We ran r2SCAN+rVV10 on BiFrSe2 in R-3m and found that its electron DOS mass mde is 0.25 m₀, its NC (300 K) is 3.2e+18 cm⁻³, its splitting between the lowest and second-lowest conduction bands is 1.37 eV, its hole effective mass mh* is 0.89 m₀, its hole density-of-states effective mass is 4.7 m₀ and its effective DOS Nv (T = 300 K) is 2.6e+20 cm⁻³.

We ran r2SCAN+rVV10 on C7H3N2NaO6 in P3121 and found that its electron DOS mass mde is 8.4 m₀, its NC (300 K) is 6.1e+20 cm⁻³, its splitting between the lowest and second-lowest conduction bands is 0.00 eV, its hole density-of-states effective mass is 24 m₀, its effective DOS Nv (T = 300 K) is 2.9e+21 cm⁻³ and its energy separation ΔE to the next valence band is 0.00 eV.

We ran r2SCAN+rVV10 on cubic sodium selenoantimonate in I-43m and found that its electron DOS mass mde is 0.56 m₀, its NC (300 K) is 1.1e+19 cm⁻³, its splitting between the lowest and second-lowest conduction bands is 2.06 eV, its hole effective mass mh* is 1.2 m₀, its hole density-of-states effective mass is 2.5 m₀ and its effective DOS Nv (T = 300 K) is 9.7e+19 cm⁻³.

When Tl3Ca2HgF9 in P-3m1 is calculated with DFT (r2SCAN), the electron DOS mass mde is 2.1 m₀, the NC (300 K) is 7.7e+19 cm⁻³, the splitting between the lowest and second-lowest conduction bands is 1.11 eV, the hole effective mass mh* is 14 m₀, the hole density-of-states effective mass is 22 m₀ and the effective DOS Nv (T = 300 K) is 2.7e+21 cm⁻³.

When PuY2Li3Te6 in C2/m is calculated with r2SCAN+rVV10, the electron DOS mass mde is 13 m₀, the NC (300 K) is 1.2e+21 cm⁻³, the gap to the next-higher conduction band in the same spin channel is 0.00 eV, the hole effective mass mh* is 0.90 m₀, the hole density-of-states effective mass is 0.90 m₀ and the effective DOS Nv (T = 300 K) is 2.2e+19 cm⁻³.

When K2Pb2Se2S in C2/m is calculated with r2SCAN+rVV10, the electron DOS mass mde is 0.58 m₀, the NC (300 K) is 1.1e+19 cm⁻³, the splitting between the lowest and second-lowest conduction bands is 0.97 eV, the hole effective mass mh* is 0.60 m₀, the hole density-of-states effective mass is 1.8 m₀ and the effective DOS Nv (T = 300 K) is 6e+19 cm⁻³.

We ran DFT (r2SCAN) on V2NaO6H in C2/c and found that its electron DOS mass mde is 5.6 m₀, its NC (300 K) is 3.4e+20 cm⁻³, its splitting between the lowest and second-lowest conduction bands is 0.00 eV, its hole effective mass mh* is 14 m₀, its hole density-of-states effective mass is 15 m₀ and its effective DOS Nv (T = 300 K) is 1.5e+21 cm⁻³.

We ran r2SCAN+U+rVV10 on Mn3MgCl8 in R-3m and found that its electron DOS mass mde is 5.2 m₀, its NC (300 K) is 3e+20 cm⁻³, its gap to the next-higher conduction band in the same spin channel is 0.01 eV, its hole effective mass mh* is 4.0 m₀, its hole density-of-states effective mass is 7.8 m₀ and its effective DOS Nv (T = 300 K) is 5.4e+20 cm⁻³.

When NbBa3KO6 in R-3c is calculated with DFT (r2SCAN), the electron DOS mass mde is 3.1 m₀, the NC (300 K) is 1.4e+20 cm⁻³, the splitting between the lowest and second-lowest conduction bands is 0.14 eV, the hole effective mass mh* is 7.7 m₀, the hole density-of-states effective mass is 20 m₀ and the effective DOS Nv (T = 300 K) is 2.2e+21 cm⁻³.

When CrMn2O4 in C2/c is calculated with r2SCAN+U, the electron DOS mass mde is 2.0 m₀, the NC (300 K) is 7.3e+19 cm⁻³, the gap to the next-higher conduction band in the same spin channel is 1.37 eV, the hole effective mass mh* is 3.4 m₀, the hole density-of-states effective mass is 6.2 m₀ and the effective DOS Nv (T = 300 K) is 3.9e+20 cm⁻³.

We ran r2SCAN+rVV10 on CsBiSe2 in R-3m and found that its electron DOS mass mde is 0.29 m₀, its NC (300 K) is 3.9e+18 cm⁻³, its splitting between the lowest and second-lowest conduction bands is 1.29 eV, its hole effective mass mh* is 1.0 m₀, its hole density-of-states effective mass is 6.4 m₀ and its effective DOS Nv (T = 300 K) is 4e+20 cm⁻³.

We ran r2SCAN+U+rVV10 on K2VCl4F2 in C2/m and found that its electron DOS mass mde is 11 m₀, its NC (300 K) is 9.5e+20 cm⁻³, its gap to the next-higher conduction band in the same spin channel is 0.00 eV, its hole effective mass mh* is 8.8 m₀, its hole density-of-states effective mass is 10 m₀ and its effective DOS Nv (T = 300 K) is 7.9e+20 cm⁻³.

We ran r2SCAN+U on hexagonal thulium orthoferrite in P63cm and found that its electron DOS mass mde is 16 m₀, its NC (300 K) is 1.7e+21 cm⁻³, its gap to the next-higher conduction band in the same spin channel is 0.00 eV, its hole effective mass mh* is 3.8 m₀, its hole density-of-states effective mass is 11 m₀ and its effective DOS Nv (T = 300 K) is 8.9e+20 cm⁻³.

We ran DFT (r2SCAN) on Sr4Ta2O9 in P63/m and found that its electron DOS mass mde is 1.1 m₀, its NC (300 K) is 3e+19 cm⁻³, its splitting between the lowest and second-lowest conduction bands is 0.00 eV, its hole effective mass mh* is 7.1 m₀, its hole density-of-states effective mass is 12 m₀ and its effective DOS Nv (T = 300 K) is 1.1e+21 cm⁻³.

We ran DFT (r2SCAN) on AcAgO2 in P63/mmc and found that its electron DOS mass mde is 0.64 m₀, its NC (300 K) is 1.3e+19 cm⁻³, its splitting between the lowest and second-lowest conduction bands is 0.76 eV, its hole effective mass mh* is 1.9 m₀, its hole density-of-states effective mass is 4.2 m₀ and its effective DOS Nv (T = 300 K) is 2.2e+20 cm⁻³.

We ran DFT (r2SCAN) on PdClF2 in P1 and found that its electron DOS mass mde is 5.4 m₀, its NC (300 K) is 3.1e+20 cm⁻³, its gap to the next-higher conduction band in the same spin channel is 0.13 eV, its hole effective mass mh* is 1.1 m₀, its hole density-of-states effective mass is 3.3 m₀ and its effective DOS Nv (T = 300 K) is 1.5e+20 cm⁻³.